Calculated properties

Crystal, System, Theory, Remark, Result
"Ge(100)-(2×1), with one I on each dimer atom", "etch step (*Ge)2(*GeI)GeI + H2O(g) → (*Ge)2GeI(OH) + *GeHI (H2O breaking the Ge-Ge dimer bond), 1.28 nm² cell", RPBE//r2SCAN+rVV10, r2SCAN+rVV10 missed its lab check on barriers, activation barrier (from the adsorbed state) 2.55 eV; transition-state energy (relative to the separated reactants) 2.57 eV; reverse barrier 0.65 eV
SiO2(10-10) α-quartz surface bearing 7.6 vicinal silanols/nm², "reaction O-H* + InMe3 → O-InMe2* + CH4 (first ligand exchange), 1.31 nm² surface cell", ωB97M-V//r2SCAN+rVV10, r2SCAN+rVV10 missed its lab check on barriers, "activation barrier (from the adsorbed state) 0.58 eV; transition-state energy (relative to the separated reactants) -0.20 eV; reverse barrier (from the adsorbed products) 2.06 eV; overall barrier (largest rise from any state to a later one, desorption included) 0.58 eV"